According to r²SCAN, the (111) surface of β-ZrSi [Cmcm] has a non-dissociative CH4 adsorption energy with the r2SCAN functional of -0.22 eV.

At the r²SCAN level, a (001)-oriented triclinic Bi11Ni7CoZrEr10 surface [No. 1] shows a non-dissociative CH4 adsorption energy with the r2SCAN functional of -0.21 eV.

At the r²SCAN level, a (211)-oriented tetragonal Ni3Sc5 surface [No. 130] shows a non-dissociative CH4 adsorption energy with the r2SCAN functional of -0.25 eV.

According to r²SCAN, a (100)-oriented tetragonal Ir4EuB4 surface [No. 86] has a non-dissociative CH4 adsorption energy with the r2SCAN functional of -0.28 eV.

At the r²SCAN level, a (001)-oriented tetragonal RuLaSi surface [No. 129] shows a non-dissociative CH4 adsorption energy with the r2SCAN functional of -0.11 eV.

According to r²SCAN, a (100)-oriented orthorhombic ZnIr2Y2 surface [No. 71] has a non-dissociative CH4 adsorption energy with the r2SCAN functional of -0.14 eV.

According to r²SCAN, a (11-21)-oriented hexagonal WTaSi surface [No. 189] has a non-dissociative CH4 adsorption energy with the r2SCAN functional of -0.42 eV.

According to r²SCAN, a (110)-oriented cubic Zn3Ir4Ti surface [No. 229] has a non-dissociative CH4 adsorption energy with the r2SCAN functional of -0.12 eV.

According to r²SCAN, the (001) surface of LaCo2B2 [I4/mmm] has a non-dissociative CH4 adsorption energy with the r2SCAN functional of -0.10 eV.

According to r²SCAN, the (010) surface of LuY2Ni [Pnma] has a non-dissociative CH4 adsorption energy with the r2SCAN functional of -0.15 eV.

According to r²SCAN, a (210)-oriented orthorhombic GaPtPd surface [No. 62] has a non-dissociative CH4 adsorption energy with the r2SCAN functional of -0.12 eV.

At the r²SCAN level, a (11-21)-oriented hexagonal InIrNd surface [No. 189] shows a non-dissociative CH4 adsorption energy with the r2SCAN functional of -0.19 eV.